Within r2SCAN with a full core hole, an O atom (neighbours Ga at 1.82 Å (which has 4 O), Zn at 1.95 Å (4 O), Zn at 2.01 Å (4 O)) in a-Ga-Zn-O (cation ratio Ga:Zn = 5:1) (quenched sample no. 1, free of defects, convolved with a 1 eV broadening function, energies calibrated on the observed peak of ZnO) (remark: not checked against measurements; a learned potential made the glass) is found to have a X-ray absorption cross-section σ at O K-edge peak 1 of 3 of 1.07 Mb, a σ_abs at O K-edge peak 2 of 3 of 0.67 Mb and a maximum cross-section of the 3rd of 3 peaks in the O K-edge absorption spectrum of 0.44 Mb. Within LAK with a full core hole on r2SCAN geometries, an O atom (neighbours Ga at 1.77 Å (which has 4 O), Zn at 1.89 Å (3 O), Zn at 1.97 Å (4 O); 2.94 Å from the defect) at an O vacancy (charge +2; the missing O was bonded to 3 Ga; nearest metals Ga at 2.3 Å, Ga at 2.3 Å, Ga at 2.9 Å, Zn at 3.0 Å and Ga at 3.0 Å) in amorphous In-Ga-Zn oxide (In:Ga:Zn = 1:4:1) (1 eV broadening, energy scale calibrated to ZnO's measured peak) (remark: not checked against measurements; a learned potential made the glass; includes a lasting rearrangement of the glass) is found to have a X-ray absorption cross-section σ at O K-edge peak 1 of 4 of 1.00 Mb, a σ_abs at O K-edge peak 2 of 4 of 0.84 Mb, a maximum cross-section of the 3rd of 4 peaks in the O K-edge absorption spectrum of 0.66 Mb and a photoabsorption cross-section σ at O K-edge peak 4 of 4 of 0.41 Mb. Within r2SCAN with half a core hole, an O atom (neighbours Zn at 1.92 Å (which has 4 O), Zn at 1.97 Å (4 O), Zn at 1.99 Å (4 O), In at 2.22 Å (6 O); 3.55 Å from the defect) at an O vacancy (charge 0; the missing O was bonded to 4 Zn; nearest metals Zn at 1.6 Å, Zn at 1.7 Å, Zn at 1.8 Å, Zn at 2.4 Å and Zn at 3.4 Å) in amorphous In-Zn oxide (In:Zn = 1:2) (1 eV broadening, energy scale calibrated to ZnO's measured peak) (remark: not checked against measurements; a learned potential made the glass) is found to have a X-ray absorption cross-section σ at O K-edge peak 1 of 3 of 0.98 Mb, a σ_abs at O K-edge peak 2 of 3 of 0.98 Mb and a maximum cross-section of the 3rd of 3 peaks in the O K-edge absorption spectrum of 0.71 Mb.